DFT results

compound & symmetry & theory & crystallographic density D$_{x}$ [g/cm^3] & signed distance to the hull of all other phases (positive above) [meV atom⁻¹] \\
\hline
(N$_{2}$H$_{4}$)(Se$_{2}$Br$_{2}$)$_{2}$ & P$\bar{1}$ & r2SCAN+D4 & 3.61 & 177 \\